DFT results

[HSE03] orthorhombic InScYN₃(010) surface (Imm2), 9.4 Å film: ionisation energy = 4.3 eV
[PBEsol+D3] CsCl-type rubidium iodide(110) surface, 12.3 Å film: ionisation energy = 4.8 eV; vs expt.: RbI (Fm-3m): ionisation energy 7.12 eV (photoelectric threshold)